MFM capacitor at V = 0 (film: Pca21 Hf₀.₅Zr₀.₅O₂ (001), both electrodes: IrO₂ (100) with O termination), 8 cation planes thick, ordered alloy, rutile IrO2 strained to fit the film, abrupt single-domain model, polarization counted from cubic fluorite, with 1/2 O added for each outermost cation at its top interface, polarized toward the top interface, reached by spontaneous reversal from the opposite polarity, planes counted from the interface that the polarization points away from
functional: r2SCAN+rVV10
remark: not checked against measurements
polar cation–anion offset (out of plane, cation plane no. 8): 0.23 Å

w-Al₀.₆₇Sc₀.₃₃N(0001) capacitor (Mo(110) electrodes, shorted, V = 0), 8 cation planes thick, ordered alloy with zigzag chains of the rarer cation, bcc Mo strained to fit the film, abrupt single-domain model, with 1/3 N removed for each outermost cation at its top interface, polarized away from the top interface, planes counted from the interface that the polarization points away from
functional: r2SCAN+rVV10
remark: not checked against measurements
polar cation–anion offset (out of plane, cation plane no. 8): 0.55 Å